DFT results

free-standing (110) film of 10 cation layers cut from zinc blende (F-43m) AlN, indexing cell 4.4 × 4.4 × 4.4 Å, surface cell 2×2, HF coverage per face: 3 per 54 Å²; r2SCAN+rVV10 (remark: not checked against measurements); tensile (+) or compressive (−) surface stress along the cell's 6.17 Å axis: -1.40 N/m; surface stress perpendicular to the 6.17 Å cell edge (tensile positive): -0.68 N/m; magnitude of the shear component of the surface stress along the 6.17 Å axis: 0.03 N/m